Computed values

formula & space group & case & functional & remark & result \\
\hline
monoclinic BaNbF7 & P21/m, #11 & - & r2SCAN meta-GGA & - & ε(0) 9 \\
ZnCu$_{2}$GeSe$_{2}$S$_{2}$ & No. 31 & valence-band holes & HSE06 + SOC & - & S (600 K, doping 1e+18 cm⁻³) 568 μV/K; S (600 K, doping 1e+19 cm⁻³) 373 μV/K; S (600 K, doping 1e+20 cm⁻³) 196 μV/K; S (600 K, doping 1e+21 cm⁻³) 93 μV/K \\
Cu2GaAlSe2S2 & C2 & - & r2SCAN meta-GGA & signs depend on the cell's orientation & r$_{52}$ 0.26 pm/V; r$_{63}$ 0.20 pm/V \\
RuTaP & No. 62 & - & r2SCAN + SOC & The undoped crystal's own electrons and holes change the coefficient by 10 μV/K or more up to 10²¹ per cm³ at 300 K, up to 10²¹ at 600 K and up to 10²¹ at 900 K, and the second set's often at heavier doping and lower temperature too. Those values, of which some even have their sign reversed, hang on the overlap, and on giving electrons and holes the same relaxation time. r2SCAN can close a real gap. HSE06 gives these bands no gap & S$_{undoped}$(300 K) -1 μV/K; S$_{undoped}$(600 K) -3 μV/K; S$_{undoped}$(900 K) -5 μV/K \\
β-tungsten(VI) oxide & No. 60 & CB electrons & HSE06 + SOC & - & peak τ-scaled power factor σS²/τ at 300 K 12 ×10¹⁰ W/(m K² s); peak τ-scaled power factor σS²/τ at 600 K 28 ×10¹⁰ W/(m K² s); peak τ-scaled power factor σS²/τ at 900 K 43 ×10¹⁰ W/(m K² s) \\
ScCu$_{3}$S$_{3}$ & No. 148 & - & r2SCAN meta-GGA & - & optical dielectric constant 10.5; lattice contribution to the permittivity ε$_{latt}$ 9.19; refractive index 3.24; Δn 0.267; optical reflectivity at photon energies below E$_{g}$ 0.279; electronic part of the polarisability (α$_{el}$) 20.6 Å³ per formula unit \\
3R beta-copper thiocyanate & - & - & r2SCAN meta-GGA & signs depend on the cell's orientation & ionic contribution to the Pockels coefficient r$_{33}$ -0.92 pm/V; ionic contribution to the Pockels coefficient r$_{13}$ 0.27 pm/V; ionic contribution to the Pockels coefficient r$_{51}$ -0.16 pm/V; ionic contribution to the Pockels coefficient r$_{22}$ -1.19 pm/V \\
Sb$_{3}$TeS$_{6}$ & No. 11 & - & r2SCAN+rVV10 & - & mean atomic volume 27 Å^3/atom \\